{"compound": "LaCr2CmO6", "space_group": "Pmc21", "method": "r2SCAN+U", "formation energy [eV per atom]": -3.13}
{"compound": "BaTe3S6", "space_group": "Cmc21", "method": "r2SCAN+rVV10", "energy above hull [meV/atom]": 67, "cohesive energy [eV/atom]": 3.30, "density [g/cm³]": 4.35, "formation energy with spin-orbit coupling [eV/atom]": -0.472}
{"compound": "SrIn2SnBr6", "space_group": "R3", "method": "r2SCAN+rVV10", "electron mass (in the ab plane) [m_e]": 2.0, "electron mass (along c) [m_e]": 0.71}
{"compound": "Ca2GeSi", "space_group": "Amm2", "method": "r2SCAN", "states at the Fermi level [per eV per atom]": 0.35}